DFT results

| Compound | Symmetry | Method | Remark | ΔH<sub>mix</sub> relative to Tl<sub>5</sub>Br<sub>3</sub>I<sub>2</sub> (C2/m) and In<sub>5</sub>Br<sub>3</sub>I<sub>2</sub> (C2/m) [meV atom⁻¹] |
|---|---|---|---|---|
| TlIn<sub>4</sub>Br<sub>3</sub>I<sub>2</sub> | C2/m | r²SCAN+SOC | doubtful: it includes the strain energy of another functional's geometry | -1.375 |